Computed values

| Compound | Space group | System | observed | Method | Heat of formation [eV atom⁻¹] |
|---|---|---|---|---|---|
| PbSn3Se4 | Pm | - | - | r²SCAN+rVV10 | -0.5 |
| Zr2Be3O7 | P-421m, #113 | - | - | r2SCAN | -3.2 |
| ordered Mg0.5Cd0.5Sb2 | C2221, #20 | - | - | r²SCAN+rVV10 | -0.1 |
| TaTi4N5 | R3m, #160 | - | - | r2SCAN | -1.8 |
| ScBO3 | P21/c, #14 | - | - | r2SCAN | -3.2 |
| V9CN8 | P-6m2, #187 | - | - | r2SCAN | -1.2 |
| Cs3AuSi4 | Pmmn | - | - | r2SCAN | -0.2 |
| HfB2O5 | P1 | - | - | r2SCAN | -3.0 |
| B4O3N2 | Cm, #8 | - | - | r²SCAN+rVV10 | -2.0 |
| Zn4H2SCl4 | P63mc, #186 | - | - | HSE06 | -0.9 |
| Hf2CdN | P63/mmc | - | - | r2SCAN | -1.0 |
| Ru2ScHoB4 | Pmn21, #31 | - | - | r2SCAN | -0.7 |
| NaInGeSe4 | I-4 | - | - | r²SCAN+rVV10 | -0.7 |
| Re2TaB | Cmcm, #63 | - | - | PBEsol | -0.4 |
| MgAlON | I41md | - | - | r²SCANh | -2.1 |
| V6Ti4TlCsO24 | P21, #4 | - | - | r²SCAN+U | -2.6 |
| Ga2InNi3 | P212121, #19 | - | - | PBEsol | -0.3 |
| Al2CS | I-42d | - | - | r2SCAN | -0.7 |
| palladinite (PdO) | - | - | formation enthalpy = -121 kJ/mol (298 K, approximate, typical of more recent work) | HSE06 | -0.6 |
| ordered Hg0.5Zn0.5Te | P-4m2, #115 | - | - | r2SCAN | -0.4 |
| SnTi2PbO6 | R3m, #160 | - | - | r2SCAN | -2.5 |
| V3LiB8 | P6/mmm, #191 | - | - | r2SCAN | -0.6 |
| RuC | F-43m, #216 | spin-restricted | - | r²SCAN+rVV10 | 0.4 |
| La7Mg2N8 | P-3m1 | - | - | r2SCAN | -1.4 |
| GaZn2Cu | Pmm2, #25 | - | - | r²SCAN+rVV10 | 0.0 |
| BeCdO2 | I-42d, #122 | - | - | HSE06 | -1.8 |
| ullmannite-type IrSbSe | P213 | - | - | SCAN | -0.5 |
| Ni6ReMg2H9 | P-31m, #162 | - | - | r2SCAN | 0.0 |
| Os3CoTa3TiSb4 | R3m, #160 | - | - | r2SCAN | -0.4 |
| Ba2SiO3(CN2) | R-3c | no spin | - | PBE0 | -2.1 |
| AgCa2I5 | C2/m, #12 | - | - | r2SCAN | -1.5 |
| LaAlN2 | P31 | - | - | HSE06 | -1.4 |